Computed values

| Compound | Space group | System | Method | Remark | Result |
|---|---|---|---|---|---|
| Y2Cu2O5 | P42/m | - | r2SCAN meta-GGA | - | mean density of states in a window of roughly ±0.4 eV centred on EF 0.336 states/eV per atom; arithmetic mean of the Voigt and Reuss shear moduli 52.98 GPa; Hill-averaged Young's modulus 143.2 GPa; elastic stiffness constant C11 248.4 GPa; elastic stiffness constant C12 112.7 GPa; elastic stiffness constant C13 89.38 GPa |
| Ca1 O6 Zn5 | P3m1 | - | MACE-MPA-0 (machine-learned potential) | - | arithmetic mean of the Voigt and Reuss shear moduli 15.67 GPa; Hill-averaged Young's modulus 44.92 GPa; elastic stiffness constant C11 158.4 GPa; elastic stiffness constant C12 91.60 GPa; elastic stiffness constant C13 82.05 GPa; elastic stiffness constant C33 176.3 GPa |
| GeH3F | P21/c | - | HSE06+D3 | - | conduction-band effective mass 0.59 m₀ |
| Bi1 Lu1 O2 | R3̄m | uniaxial [0001] strain of -1.5% | GGA-PBEsol | - | cell volume per atom 17 Å³ per atom |
| Pt3GeS4 | Pmm2 | on the lattice of Ni3GeS4 | HSE06 hybrid DFT | - | calculated band gap Eg 0.0 eV |
| WRu2Zn | P4/mmm | - | PBEsol+DMFT | - | calculated band gap Eg 0.0 eV |
| Cr1 O6 W1 | - | two-dimensional crystal, with the lattice vectors of WMoO₆ | r2SCAN meta-GGA | doubtful | valence band maximum below the vacuum level 9.3 eV |
| SrAu2Se2 | C2/c | - | DD-r²SCANH | - | calculated band gap Eg 1.2 eV |
| C8H12 | C2/c | at 2 GPa | PBEsol+D3(BJ) | - | reciprocal of the direction-averaged inverse hole effective mass 4.516 m₀ |
| Cl6 Cs2 Sn1 | I4/mmm | input structure in space group P4/mnc | r2SCAN meta-GGA | - | ΔE (vs. Fm3̄m phase) 0.01 meV/atom |
| Hf2 Ni1 Sb1 Ti4 | Pm | (100) plane strained biaxially by -1.6% | r2SCAN meta-GGA | - | mean density of states in a window of roughly ±0.2 eV centred on EF 0.867 states/eV per atom; total energy per atom referenced to zero strain 7.357 meV/atom; avg. in-plane stress (+ = tension) -4.329 GPa |
| Cs1 Ge1 I6 Sb1 | P312 | - | GGA-PBEsol | without LO-TO splitting | top zone-centre optical mode 166 cm^-1 |
| InGa3Al3As7 | R3m | -2.25% biaxial strain in the (0001) plane | HSE06 hybrid DFT | - | calculated band gap Eg 1.3 eV |
| WC-type ZrTe | - | - | PET-OMAD-S (machine-learned potential) | - | ΔHf -1.0 eV per atom |
| Au1 Ca1 P1 | P6̄m2 | - | r2SCAN meta-GGA | - | volumetric mass density 7.120 g cm⁻³; avg. NN distance rNN 2.679 Å; lattice constant a 4.246 Å; lattice parameter c 12.01 Å; average nearest-neighbor distance at the 12-coordinate Ca site 3.165 Å |
| C₁₄H₈Se₂ | P2₁/c | (100) plane strained biaxially by +2% | TASK | doubtful | reciprocal of the direction-averaged inverse hole effective mass 3.187 m₀ |